DFT results

InS, atomically thin sheet / PBE / CBM depth below vacuum 4.65 eV
ReRu₂Si in Fm3̄m, cubic, at the lattice parameters of CrRu₂Si / PBEsol / D(E) averaged from about 0.2 eV below to about 0.2 eV above EF 1.367 states/eV per atom / avg. Fermi velocity vF 2.456 10⁵ m/s / spin polarization around the Fermi energy 14.07 % / maximum spin magnetic moment on a single atom 0.328 μ_B
HfZr₂MoC₂N₂ in Cm, monoclinic, +0.75% equibiaxial strain in (001) / MACE-MPA-0 (machine-learned potential) / total energy per atom referenced to zero strain 1.380 meV/atom / average in-plane stress (tensile positive) 2.373 GPa
AsP4TaO10 in Pc / HSE06@PBE / calculated smallest valence-to-conduction band gap at the same k-point 3.230 eV
SrCaAsI in Pmm2, orthorhombic / PET-OMat-S+D3(BJ) (machine-learned potential) / volume per atom 43.4 A^3/atom
Ge₃HfO₈ in Immm, orthorhombic, uniaxial strain ε = -0.75% along [010] / PET-MAD-S 1.6 (machine-learned potential) / total energy per atom referenced to zero strain 0.631 meV/atom / uniaxial tensile stress (negative in compression) -2.751 GPa
CuZn₃SbO₆ in R3̄c, rhombohedral / r2SCAN (remark: doubtful) / D(E) averaged from about 0.4 eV below to about 0.4 eV above EF 0.059 states/eV per atom
Ga₂NAs in R3m, rhombohedral, applied [112̄0]–[0001] shear of +0.75% / PBEsol / calculated band gap 0.00 eV
FeCoB₂ in Amm2, orthorhombic, uniaxial strain ε = +2% along [100] / LDA / magnetic moment 0.14 μB/atom
Ga₄Al₂NAs₅ in P3m1, trigonal / GFN1-xTB (tight binding) / C44 21.73 GPa / Poisson's ratio νH in the Hill approximation 0.329 / empirically estimated Vickers hardness 3.775 GPa / isotropic aggregate VP 4.574 km/s / polycrystalline shear wave velocity 2.312 km/s / θD from elastic constants 278.2 K
SnC₃Si in R3m, rhombohedral / PBE / heat of formation 0.85 eV per atom
MnVO3 in R-3 / PBEsol / magnetic moment 0.80 μB/atom